Calculated properties

## Y2Ni6B, (111) surface slab, about 9 Å thick (on the ordered crystal's own axes)
SCAN+rVV10 results
density of states within about 0.2 eV of the Fermi level: 0.473 states/eV per atom

## Mg5La2Sc in I4/mmm
SCAN+rVV10 results
density of states within about 0.2 eV of the Fermi level: 0.888 states/eV per atom

## YZr3 in P6_3/mmc, #194, (0001) slab, 10.4 Å film
mBEEF results
density of states within about 0.2 eV of the Fermi level: 1.218 states/eV per atom

## La2AlSi in Amm2, #38, (010) slab, 11.2 Å film
HISS+SOC results
density of states within about 0.2 eV of the Fermi level: 0.740 states/eV per atom

## Fe3Ge in Pm-3m, (111) surface, 4.2 Å film
PBEsol results
density of states within about 0.2 eV of the Fermi level: 1.209 states/eV per atom
largest spin moment on one atom: 2.275 μB

## AuSn in Pnma
HISS results
density of states within about 0.2 eV of the Fermi level: 0.386 states/eV per atom

## SrCa2MgAu4 in R-3m
r2SCAN+D3(BJ)-ATM results
density of states within about 0.2 eV of the Fermi level: 0.559 states/eV per atom

## TiNiCu2 in P2_1/m, #11, (010) slab, 3.8 Å film
r2SCAN+rVV10 results
density of states within about 0.2 eV of the Fermi level: 0.624 states/eV per atom

## IrAu2Zn5 in I4/mmm, #139
SOGGA results
density of states within about 0.2 eV of the Fermi level: 0.269 states/eV per atom

## HfTaNb2C4 in R3m, #160
r²SCAN results
density of states within about 0.2 eV of the Fermi level: 0.287 states/eV per atom

## Co2NiCu in R3m, (11-20) surface, 6.2 Å film
PBEsol results
density of states within about 0.2 eV of the Fermi level: 1.044 states/eV per atom
spin polarisation near the Fermi level: -65.71 %
largest spin moment on one atom: 1.889 μB

## Co2Al3 in R-3m, #166
PBEsol results
density of states within about 0.2 eV of the Fermi level: 0.702 states/eV per atom
spin polarisation near the Fermi level: -13.92 %
shear modulus (Hill average): 66.80 GPa
Young's modulus (Hill average): 172.5 GPa
elastic constant C11: 222.1 GPa
elastic constant C12: 96.36 GPa